{"compound": "SnWS3Te(010) surface", "space_group": "#44", "system": "8.7 Å thick", "method": "HSE06", "remark": "doubtful: this k-mesh is coarse for a metal", "VBM depth below vacuum [eV]": 5.00}
{"compound": "CdHgS2", "space_group": "R3m", "system": "(11-20) surface, 6.2 Å film", "method": "r2SCAN", "VBM depth below vacuum [eV]": 5.93}
{"compound": "α-dilithium oxide(311) surface", "system": "5.5 Å thick", "method": "LDA", "VBM depth below vacuum [eV]": 3.95}
{"compound": "tetragonal cerium orthoniobate(001) surface", "system": "11.2 Å thick", "method": "TASK", "VBM depth below vacuum [eV]": 2.92}
{"compound": "KNaMoO2F4", "space_group": "P4/nmm", "system": "(100) surface, 9.0 Å film", "method": "BLYP", "VBM depth below vacuum [eV]": 6.31}
{"compound": "BaCu2Se2", "space_group": "P-3m1", "system": "(11-20) surface, 8.3 Å film", "method": "PBEsol", "VBM depth below vacuum [eV]": 3.45}
{"compound": "TiWO4(001) surface", "space_group": "#4", "system": "10.1 Å thick", "method": "PBEsol", "VBM depth below vacuum [eV]": 6.05}
{"compound": "SnTeS4", "space_group": "#10", "system": "2D sheet, 4-layer", "method": "HSE06+D3", "VBM depth below vacuum [eV]": 6.28}
{"compound": "YSiO(11-20) surface", "space_group": "#166", "system": "7.5 Å thick", "method": "HISS", "VBM depth below vacuum [eV]": 3.87}
{"compound": "SnLa2MgO6(11-20) surface", "space_group": "#148", "system": "8.5 Å thick", "method": "optB88-vdW", "VBM depth below vacuum [eV]": 6.03}
{"compound": "Ba3Sc2Bi4", "space_group": "C2/m", "system": "(010) surface, 9.9 Å film", "method": "HSEsol", "remark": "doubtful: the k-mesh, or the interpolation on it, may be too coarse", "VBM depth below vacuum [eV]": 3.83}
{"compound": "Ga2Te5 (digallium pentatelluride)", "space_group": "#36", "system": "2D sheet, 2-layer", "method": "LDA", "remark": "doubtful", "VBM depth below vacuum [eV]": 5.10}
{"compound": "InHg2AgS4(010) surface", "space_group": "#8", "system": "8.2 Å thick", "method": "HSE06", "VBM depth below vacuum [eV]": 6.21}
{"compound": "SiS2", "system": "(010) film, about 12 Å thick, with Te for the outermost S", "method": "HISS", "VBM depth below vacuum [eV]": 6.63}
{"compound": "AgLaSrSe3(100) surface", "space_group": "#11", "system": "7.6 Å thick", "method": "r2SCAN", "VBM depth below vacuum [eV]": 5.00}
{"compound": "CsNa2F3", "space_group": "Immm", "system": "(010) surface, 11.4 Å film", "method": "HSE12s", "VBM depth below vacuum [eV]": 7.83}
{"compound": "AlGa3N2P2(11-20) surface", "space_group": "#160", "system": "7.0 Å thick", "method": "r2SCAN+SOC", "VBM depth below vacuum [eV]": 5.52}
{"compound": "Sr4Sb2O", "space_group": "I4mm", "system": "(100) surface, 9.9 Å film", "method": "PBEsol", "VBM depth below vacuum [eV]": 2.77}
{"compound": "Na2K3I5(010) surface", "space_group": "#71", "system": "6.8 Å thick", "method": "GAM", "VBM depth below vacuum [eV]": 5.68}
{"compound": "BiPbO2F(100) surface", "space_group": "#11", "system": "12.3 Å thick", "method": "HSE06", "VBM depth below vacuum [eV]": 5.91}
{"compound": "In2CuAsS2(100) surface", "space_group": "#119", "system": "4.1 Å thick", "method": "HSE06", "VBM depth below vacuum [eV]": 5.67}
{"compound": "RhLiRb2Br6(11-20) surface", "space_group": "#164", "system": "7.3 Å thick", "method": "HISS", "VBM depth below vacuum [eV]": 7.40}
{"compound": "Zn2Cd3SeTe4(11-20) surface", "space_group": "#160", "system": "4.4 Å thick", "method": "HSE06", "VBM depth below vacuum [eV]": 5.98}
{"compound": "Sb2STe2", "space_group": "#10", "system": "2D sheet, 3-layer", "method": "HSE06+D3", "VBM depth below vacuum [eV]": 5.22}
{"compound": "ZrO2 (zirconium(IV) oxide)", "space_group": "#12", "system": "(010) face, 7.4 Å thick", "method": "r2SCAN+D3(BJ)-ATM", "VBM depth below vacuum [eV]": 6.44}
{"compound": "Ga2SSeTe(010) surface", "space_group": "#8", "system": "5.8 Å thick", "method": "HISS", "VBM depth below vacuum [eV]": 6.72}
{"compound": "Sr2NF (strontium nitride fluoride)", "space_group": "#227", "system": "(001) face, 13.2 Å thick", "method": "r2SCAN", "VBM depth below vacuum [eV]": 2.53}
{"compound": "Zr2N2Se", "space_group": "P63/mmc", "system": "(10-11) surface, 9.2 Å film", "method": "r2SCAN+rVV10", "VBM depth below vacuum [eV]": 5.89}
{"compound": "LaCsTe2(11-20) surface", "space_group": "#166", "system": "14.1 Å thick", "method": "BEEF-vdW", "VBM depth below vacuum [eV]": 4.41}
{"compound": "Cd3Hg2S2Te3", "space_group": "Cm", "system": "(010) surface, 6.6 Å film", "method": "PBEsol", "VBM depth below vacuum [eV]": 5.35}
{"compound": "SrSiAs2(110) surface", "space_group": "#122", "system": "10.1 Å thick", "method": "HSE06", "VBM depth below vacuum [eV]": 4.59}
{"compound": "CoPSe (cobalt phosphoselenide)", "space_group": "#198", "system": "(001) face, 13.8 Å thick", "method": "r2SCAN+rVV10", "VBM depth below vacuum [eV]": 5.26}